When ScInGa2O6 [R3] is calculated with r2SCAN meta-GGA, the volume is 10.9 Å³/atom.